First-principles data

According to rVV10, a free-standing 2D crystal of SnZr2Hf2S10 (C2/m) (2 layers) has an IP of 6.64 eV. At the HSE06 level, the (11-20) surface of ordered In0.75Al0.25As (P3m1) (6.3 Å film) shows an IP of 5.68 eV. According to r²SCAN+D3(BJ), the (001) surface of RhCa2F8 (C2/m) (12.7 Å film) has an IP of 6.50 eV. According to HLE16, the (100) surface of ordered In0.5Ga0.5S0.5Se0.5 (Pmn21) (7.8 Å film) has an IP of 6.88 eV. At the EV93 level, the (10-11) surface of Bi2SrO6 (P63/mcm) (6.6 Å film) shows an IP of 6.26 eV. According to r²SCAN+rVV10, a free-standing 2D crystal of ordered MoS0.5Te1.5 (C2/m) (1 layer) (remark: doubtful) has an IP of 5.43 eV. At the PBEsol level, the (010) surface of RbGeF2Cl (P21/m) (18.0 Å film) shows an IP of 5.66 eV. According to vdW-DF-cx, the (001) surface of LiO2 (Pbca) (3.7 Å film) has an IP of 6.17 eV. According to HSE06, the (11-20) surface of CuMgAs (P3m1) (6.2 Å film) has an IP of 5.13 eV. According to WC, a sheet of Pt2S3Se (Cm) (2 layers) (remark: doubtful) has an IP of 5.88 eV. At the HSE06+D3 level, a free-standing 2D crystal of ordered Hf0.5Zr0.5S0.5Se1.5 (Cm) (3 layers) (remark: doubtful) shows an IP of 6.29 eV. At the PBEsol level, the (010) surface of Bi2Ba5O2 (C2/m) (11.1 Å film) shows an IP of 2.31 eV. At the LDA level, the (010) surface of Zn2BaSb2 (Pnma) (9.0 Å film) shows an IP of 3.70 eV. At the r2SCAN level, the (100) surface of Ag3AsSe4 (Pmn21) (15.9 Å film) shows an IP of 5.27 eV. At the SOGGA level, a neutral Te-on-Se antisite (site 2 of 2) in a sheet of Mo4S5Se2Te (36-atom cell) (remark: doubtful) shows an IP of 5.22 eV. According to r2SCAN, a free-standing 2D crystal of AlGaSe3 has an IP of 6.53 eV.